{"compound": "La2CdO2Se2", "space_group": "P42/nmc", "experiment": "band gap 3.3 eV (tetragonal, approximate)", "method": "HSE", "calculated bandgap energy [eV]": 3.03}
{"compound": "ScNbGe", "space_group": "P4/nmm", "method": "r²SCAN", "calculated bandgap energy [eV]": 0.00}
{"compound": "WS3", "space_group": "Amm2, orthorhombic", "method": "HSE", "calculated bandgap energy [eV]": 1.66}
{"compound": "TaTc24Ge4", "space_group": "I-43m, cubic", "system": "non-spin-polarized", "method": "r²SCAN", "calculated bandgap energy [eV]": 0.00}